{"compound": "migration of S along a Σ3 [1-10](111) symmetric tilt grain boundary in fcc-Cu", "method": "GGA-PBEsol", "remark": "the same calculation in r2SCAN missed its lab check", "segregation energy relative to the most stable site in bulk Cu (negative = favourable) [eV]": -0.01}